{"formula": "InGaZnO4 with an amorphous structure", "case": "O atom (bonded to 2 In and 2 Zn; 2.92 Å from the defect) at an O vacancy (charge +2; the missing O was bonded to 2 In, 1 Ga and 1 Zn; nearest metals In at 2.3 Å, Zn at 2.4 Å, In at 2.5 Å, Ga at 2.8 Å and Zn at 3.3 Å)", "xc": "r²SCAN", "remark": "such values missed their lab check; a learned potential made the glass", "¹⁷O quadrupolar coupling constant C_Q [MHz]": 2.69, "quadrupolar asymmetry": 0.68}